Computed values

rVV10 gives lead replacing antimony (site 3 of 4) in triclinic Sb2S3 in #2 (1-in-16 replacement) (remark: doubtful: the cells may differ in a second way, such as a distortion that only some of them made, so their differences needn't come from the stated change) an energy of substitution of 0.47 eV. hybrid DFT (HSE06) gives a neutral missing silicon atom (site 6 of 8) in triclinic Si8Ge3Sn5 in #1 (32-atom host supercell) a calculated energy of the lowest unoccupied state relative to the highest occupied state of 0.000 eV. DFT (r2SCAN) gives a neutral O vacancy (site 1 of 4) in NaNbO3 in Pmc21 (40-atom cell) a largest host-atom relaxation distance of 0.283 Å. hybrid DFT (HSE06) gives the (001) surface of TiGeO4 in P21/c (7.4 Å film) a VBM depth below vacuum of 7.75 eV. DFT (r2SCAN) predicts that a neutral lanthanum-on-silver antisite defect in tetragonal La5AgSn2 in #139 (32-atom host supercell) has an average nearest-neighbor outward relaxation at the defect site of 0.092 Å and a largest host-atom relaxation distance of 0.280 Å. hybrid DFT (HSE06) predicts that a (100) film of Co3Si (about 8 Å thick) has a magnetization M of 1.24 Bohr magnetons per atom. DFT (r2SCAN) gives tetragonal Au2PdSn in #119 a DOS near E_F (about ±0.4 eV) of 0.430 states/eV per atom. DFT (r2SCAN) gives monoclinic K2PdSSe in #8 an average distance from K to its 11 nearest neighbors of 3.448 Å. hybrid DFT (HSE06) predicts that the monoclinic VMoO5 (010) surface in #8 (7.4 Å slab) has a calculated E_g^dir of 0.541 eV. As measured, bulk VMoO5 (P4/n) has an optical gap of 0.9 eV (direct allowed plot, lower of two edges, photoacoustic spectroscopy). PET-OMAD-S+D3(BJ) (machine-learned potential) gives the monoclinic Hg3Se2Te (010) surface in #9 (13.3 Å slab) a surface energy of 0.37 J/m^2. r²SCAN+SOC predicts that cubic HfIr2Zn in #225 (remark: doubtful) has a DOS near E_F (about ±0.4 eV) of 0.156 states/eV per atom. hybrid DFT (HSE06) predicts that the (100) surface of SnHg3S4 in I-42m (15.0 Å film) has a CBM depth below vacuum of 4.09 eV.